DFT results

Calculations on an interstitial N atom in Si-I (spin magnetic moments of 1 and 0 μB in charge states 0 and -1, respectively, metastable in charge state -1) with DD-r2SCAN (remark: such values missed their lab check) yield a vertical defect-to-conduction-band transition energy, initial charge -1 of 0.31 eV and a vertical photoluminescence energy for hole capture at charge -1 of 0.84 eV.